Simulation summary

ZnInGaSe3Te [#1] by SOGGA (remark: doubtful) => mean high-frequency relative permittivity 8.386, static refractive index n(0) averaged over directions 2.896
SrMg2H6 [P-31m] by DFT (LDA) => mean high-frequency relative permittivity 3.954, static refractive index n(0) averaged over directions 1.988, Δn (n_e − n_o) -0.056